Computed values

With r2SCAN, we obtain for Al2TlMn [I4/mmm] (remark: not the ground state) a ρ_calc of 7.235 g/cm3, a mean nearest-neighbor separation of 2.872 Å, a lattice parameter a of 4.062 Å, a cell length c of 8.714 Å and an average of the 12 shortest interatomic distances from the Tl site of 2.943 Å.

With r2SCAN, we obtain for CsNa2Au3Br6 [C2/m] a ρ_calc of 4.473 g/cm3, a mean nearest-neighbor separation of 2.595 Å, a lattice parameter a of 8.359 Å, a lattice parameter b of 14.12 Å and an average of the 6 shortest interatomic distances from the Na site of 2.971 Å.